{"compound": "WMo2CrN4", "space_group": "P3m1", "system": "-3% uniaxial strain along [0001]", "method": "PET-OMat-S (machine-learned potential)", "energy relative to the unstrained structure [meV per atom]": 17.04, "uniaxial stress (tension positive) [GPa]": -19.39}
{"compound": "barium titanate (BaTiO3)", "space_group": "C222_1, orthorhombic", "system": "uniaxial strain ∥ [001]: +0.5%", "method": "rigid-ion Morse (force field)", "remark": "doubtful", "energy relative to the unstrained structure [meV per atom]": 0.287, "uniaxial stress (tension positive) [GPa]": 1.381}
{"compound": "Ta2ScYO8", "space_group": "P2, monoclinic", "system": "uniaxial strain ∥ [100]: -0.75%", "method": "MACE-MPA-0 (machine-learned potential)", "energy relative to the unstrained structure [meV per atom]": 0.336, "uniaxial stress (tension positive) [GPa]": -1.123}
{"compound": "SrK4Se2F2", "space_group": "P4/mmm, tetragonal", "system": "uniaxial strain ∥ [001]: +1.2%", "method": "PBE+D3(BJ)", "energy relative to the unstrained structure [meV per atom]": -0.066, "uniaxial stress (tension positive) [GPa]": 0.052}
{"compound": "ordered Sn0.5Ge0.5Se", "space_group": "R-3m, rhombohedral", "system": "uniaxial strain ∥ [1-100]: +1.5%", "method": "PET-OMAD-S (machine-learned potential)", "energy relative to the unstrained structure [meV per atom]": 0.884, "uniaxial stress (tension positive) [GPa]": 0.778}
{"compound": "GeTi3O8", "space_group": "P312, trigonal", "system": "uniaxial strain ∥ [0001]: -4.5%", "method": "r2SCAN", "energy relative to the unstrained structure [meV per atom]": 10.52, "uniaxial stress (tension positive) [GPa]": -3.143}
{"compound": "PtPdSe2S2", "system": "two-dimensional (2D) nanosheet, uniaxial strain of +0.75% parallel to the shortest primitive vector", "method": "PET-OMAD-S+D3(BJ) (machine-learned potential)", "energy relative to the unstrained structure [meV per atom]": 0.527, "uniaxial stress (tension positive) [N/m]": 0.445}
{"compound": "AgLiCl2", "space_group": "R-3m, rhombohedral", "system": "uniaxial strain ∥ [1-100]: +1.6%", "method": "PBEsol", "energy relative to the unstrained structure [meV per atom]": 0.377, "uniaxial stress (tension positive) [GPa]": 0.455}
{"compound": "Ti2N2ClBr", "space_group": "Pmm2, orthorhombic", "system": "+1.5% biaxial (001) strain at constant perpendicular cell length", "method": "PBE+D3(BJ)", "energy relative to the unstrained structure [meV per atom]": 5.680, "mean in-plane normal stress in the tension-positive convention [GPa]": 3.538}
{"compound": "FeSi-type ruthenium monosilicide", "system": "-0.75% equibiaxial strain in (001)", "method": "PBE", "energy relative to the unstrained structure [meV per atom]": 1.435, "mean in-plane normal stress in the tension-positive convention [GPa]": -2.079}
{"compound": "ordered In0.4Ga0.6As", "space_group": "R3m, rhombohedral", "system": "+1% equibiaxial strain in (0001)", "method": "PBE", "energy relative to the unstrained structure [meV per atom]": 1.793, "mean in-plane normal stress in the tension-positive convention [GPa]": 1.145}
{"compound": "Li16Nb2N8O", "space_group": "R-3", "system": "+0.8% biaxial strain in the (0001) plane", "method": "PET-OMat-S (machine-learned potential)", "energy relative to the unstrained structure [meV per atom]": 0.585, "mean in-plane normal stress in the tension-positive convention [GPa]": 1.192}
{"compound": "Cu2InAlO4", "space_group": "C2/m", "system": "+1% biaxial strain in the (001) plane, other dimensions held", "method": "PBEsol", "energy relative to the unstrained structure [meV per atom]": 2.973, "mean in-plane normal stress in the tension-positive convention [GPa]": 3.953}
{"compound": "alpha-silicon nitride", "space_group": "P31c, trigonal", "system": "-2.4% equibiaxial strain in (10-10)", "method": "PBE", "remark": "doubtful", "energy relative to the unstrained structure [meV per atom]": 18.35}
{"compound": "cubic perovskite HgCsF3", "system": "+2.4% biaxial (001) strain at constant perpendicular cell length", "method": "PET-OMat-S (machine-learned potential)", "energy relative to the unstrained structure [meV per atom]": 7.580, "mean in-plane normal stress in the tension-positive convention [GPa]": 2.316}
{"compound": "ordered Ta0.25Nb0.75Bi", "space_group": "Pmm2, orthorhombic", "system": "+2% strain along the [001] axis, no transverse cell relaxation", "method": "PBE", "energy relative to the unstrained structure [meV per atom]": 3.376, "uniaxial stress (tension positive) [GPa]": 2.434}
{"compound": "B4As3Sb", "space_group": "Cm, monoclinic", "system": "-3% biaxial (001) strain at constant perpendicular cell length", "method": "GFN1-xTB (tight binding)", "energy relative to the unstrained structure [meV per atom]": 31.53, "mean in-plane normal stress in the tension-positive convention [GPa]": -13.15}
{"compound": "zinc-blende ZnS", "space_group": "F-43m", "system": "-2% uniaxial strain along [111]", "method": "PET-MAD-S 1.6 (machine-learned potential)", "energy relative to the unstrained structure [meV per atom]": 2.933, "uniaxial stress (tension positive) [GPa]": -2.372}
{"compound": "TaSiC2", "space_group": "P3m1", "system": "-1.5% biaxial strain in the (0001) plane", "method": "PET-OMat-S (machine-learned potential)", "energy relative to the unstrained structure [meV per atom]": 6.680, "mean in-plane normal stress in the tension-positive convention [GPa]": -6.077}
{"compound": "Zr2AlC MAX phase", "space_group": "P63/mmc", "system": "-3% biaxial strain in the (0001) plane", "method": "MACE-MPA-0 (machine-learned potential)", "energy relative to the unstrained structure [meV per atom]": 26.31, "mean in-plane normal stress in the tension-positive convention [GPa]": -8.269}
{"compound": "VMnSi2", "space_group": "P2_1, monoclinic", "system": "uniaxial strain ∥ [010]: -2.4%", "method": "MACE-MPA-0 (machine-learned potential)", "energy relative to the unstrained structure [meV per atom]": 5.787, "uniaxial stress (tension positive) [GPa]": -6.255}
{"compound": "Bi3SbTe6", "system": "two-dimensional (2D) nanosheet, uniaxial strain of +1.2% parallel to the shortest primitive vector", "method": "PBE", "energy relative to the unstrained structure [meV per atom]": 0.693, "uniaxial stress (tension positive) [N/m]": 0.598}
{"compound": "Zn2ZrTiO6", "space_group": "C2/m", "system": "-1% biaxial strain in the (001) plane", "method": "rigid-ion Morse (force field)", "energy relative to the unstrained structure [meV per atom]": 2.034, "mean in-plane normal stress in the tension-positive convention [GPa]": -2.623}
{"compound": "marcasite-type osmium diphosphide", "space_group": "Pnnm, orthorhombic", "system": "uniaxial strain ∥ [100]: +1%", "method": "r2SCAN", "energy relative to the unstrained structure [meV per atom]": 1.692, "uniaxial stress (tension positive) [GPa]": 3.690}